DFT results

CrNi6Si [P4/mmm]
functional: r2SCAN
calculated band gap: 0.00 eV

CdIn$_{2}$SiO$_{6}$ [#146], +3% uniaxial strain along [0001]
functional: evGW0@r²SCAN
calculated smallest direct gap: 2.857 eV